{"formula": "InGaZnO4 in a low-density amorphous state at 4.75 g/cm³", "case": "O atom (bonded to 1 In and 2 Zn; 3.23 Å from the defect) at interstitial H (charge -1; as H on metal; nearest metals In at 1.7 Å, In at 3.0 Å, Ga at 3.2 Å, In at 3.3 Å and Zn at 3.6 Å)", "xc": "r2SCAN", "remark": "such values missed their lab check; a learned potential made the glass; usually not the lowest form at this charge", "¹⁷O QCC (C_Q) [MHz]": 5.47, "asymmetry parameter η of the electric field gradient tensor": 0.36}
{"formula": "a 5-atom Cu cluster on α-cristobalite SiO2(101) with 4.9 single silanols per nm²", "case": "lowest form found, unreacted with the surface", "xc": "PBEsol", "remark": "the same calculation in r2SCAN+rVV10 missed its lab check; may include a change of the surface itself; the flat form isn't level", "binding energy per atom relative to isolated adatoms (positive = bound) [eV]": 1.57, "detachment energy of one atom to an isolated adatom [eV]": 1.86, "formation energy per metal atom (reference: bulk metal) [eV]": 1.90, "cluster binding energy per atom with respect to atoms in vacuum (> 0 if bound) [eV]": 2.18, "energy cost of dividing into two surface-bound clusters with 3 and 2 atoms [eV]": 1.59}